First-principles data

We ran PBEsol+D3(BJ)-ATM on Al3InO4 in Amm2 (remark: doubtful: the cell and its end members may not have kept one structure) and found that its energy relative to the composition-weighted average of InO and AlO in their I4/mmm forms is -22.31 meV per atom.